Calculated properties

Within HISS, a Cu dopant on a Co site in HfCoSi in P4/nmm (sublattice concentration 1/8) is found to have a density of states within about 0.4 eV of the Fermi level of 0.362 states/eV per atom.

Within DFT-r2SCAN, CrTiTaC3 in Cm (remark: doubtful) is found to have a density of states within about 0.4 eV of the Fermi level of 0.228 states/eV per atom and a largest spin moment on one atom of 2.072 μB.

TiMn2Sb in Fm-3m was studied in OFR2, where its density of states within about 0.4 eV of the Fermi level equals 0.704 states/eV per atom, its spin polarisation near the Fermi level equals -70.04 % and its largest spin moment on one atom equals 0.685 μB.

Within SG4, a Pd dopant on a Rh site in YbRh2Si2 in I4/mmm (sublattice concentration 1/10) is found to have a density of states within about 0.4 eV of the Fermi level of 0.371 states/eV per atom.

Within r2SCAN+D3(BJ), a neutral Se monovacancy in ordered NbS0.5Se0.5Te in P3m1 (supercell of 24 atoms) (remark: doubtful: the cells may differ in a second way, such as a distortion that only some of them made, so their differences needn't come from the stated change) is found to have a density of states within about 0.4 eV of the Fermi level of 0.499 states/eV per atom.

A neutral Zn antisite on the Au site (4-fold site) in La2RhAu3Zn4 in P-4m2 (supercell of 30 atoms) was studied in DFT-PBEsol, where its density of states within about 0.4 eV of the Fermi level equals 0.596 states/eV per atom.

NaPt3O4 in Pm-3n was studied in MS-PBEl, where its density of states within about 0.4 eV of the Fermi level equals 0.174 states/eV per atom.

Within DFT-PBEsol, a Sn dopant on an In site (4-fold site) in CaIn5O8 in F-43m (sublattice concentration 1/20) is found to have a density of states within about 0.4 eV of the Fermi level of 0.077 states/eV per atom.

Within DFT-r2SCAN, a Cd dopant on an Ag site in AgSn5 in Fmmm (sublattice concentration 1/4) is found to have a density of states within about 0.4 eV of the Fermi level of 0.428 states/eV per atom.

Mg4Zn3 in P6/mmm was studied in rev-vdW-DF2, where its density of states within about 0.4 eV of the Fermi level equals 0.318 states/eV per atom.

Within r2SCAN+D3(BJ)-ATM, Cu9Zn2Ge in P4/mmm is found to have a density of states within about 0.4 eV of the Fermi level of 0.276 states/eV per atom.

A neutral Ti antisite on the Zr site (site 2 of 2) in ordered Zr0.5Ti0.5N in P-3m1 (supercell of 48 atoms) was studied in vdW-DF3-opt1, where its density of states within about 0.4 eV of the Fermi level equals 0.392 states/eV per atom.